With rev-vdW-DF2, we obtain for CHC(C)CHCHC(ads) on Ni$_2$Al$_3$(10$\bar{1}$1) with Al termination a nearest surface Al distance from adsorbate C of 1.96 angstrom, a r$_{max}$(C–C), adsorbate-internal bonds of 1.50 angstrom and a C–H bond distance in the adsorbate of 1.10 angstrom.